DFT results

OFR2 gives tetragonal CoPt₂Ni₅ in I4/mmm, #139 (uniaxial [001] strain of +1.5%) a density of states within about 0.2 eV of the Fermi level of 1.170 states/eV per atom, a spin polarisation near the Fermi level of -66.82 % and a largest spin moment on one atom of 1.948 μB.
PET-OMAD-S (machine-learned potential) gives monoclinic Ga₂Al₄N₃P₃ in Cm, #8 a bulk modulus of 118 GPa.